Calculations on β-BaCu2S2 with DFT-PBEsol yield an enthalpy of formation of -1.01 eV atom⁻¹.
Calculations on Ag5CuSn6 (P-3m1, no. 164) (-1.5% biaxial strain in the (0001) plane) with vdW-DF-cx (remark: doubtful) yield an E_strain of 3.936 meV per atom.
With vdW-DF2, we obtain for CuAu-I ordered InGaAs2 (remark: doubtful) a polycrystalline shear modulus in the Voigt-Reuss-Hill approximation of 24.11 GPa, a VRH Young's modulus of 59.95 GPa, a Voigt-Reuss-Hill Poisson ratio ν_VRH of 0.243, a theoretical Vickers hardness (Hv, empirical model) of 3.640 GPa, an aggregate compressional wave velocity VP of 3.879 km/s and an isotropic aggregate VS of 2.259 km/s.
With GW (G₀W₀@PBE), we obtain for AlGa3P4 (P-43m) a calculated energy gap of 2.03 eV.
Calculations on Ti2N2O (Cmc21, no. 36) with optB86b-vdW yield an electron effective mass m* of 0.94 m₀.
With PBE0@PBE, we obtain for MgSn2O5 (Cmcm) a calculated lowest direct bandgap of 4.127 eV.
Calculations on Ni3Ag3Al2 (Pmm2, no. 25) (-1% biaxial strain in the (001) plane) with PET-OMat-S (machine-learned potential) yield an E_strain of 1.277 meV per atom and an average in-plane stress (tensile positive) of -1.441 GPa.
Calculations on lanthanum silver oxysulfide (LaAgOS) (P3m1, no. 156) (+6.75% shear strain between [1-100] and [0001]) with PET-OMat-S (machine-learned potential) yield an E_strain of 2.736 meV per atom and a shear component of the stress tensor of 0.601 GPa.
With WC, we obtain for Ti2Si3C5 (P3m1, no. 156) (remark: doubtful) an electron effective mass m* of 0.92 m₀.
Calculations on SnZn5S6 (P3m1, no. 156) with DFT-PBEsol (remark: doubtful: the gap is so narrow that the bands may be inverted) yield a harmonic average of the effective mass of holes over crystal directions of 0.542 m₀.
With DFT-PBEsol, we obtain for ZnSn3O4 (P4/mmm) (remark: doubtful: it includes the strain energy of another functional's geometry) an enthalpy of formation of -1.08 eV atom⁻¹.
With DFT (LDA), we obtain for Ba2PbAs2 (Cmc21, no. 36) a volume of 32.2 A^3/atom.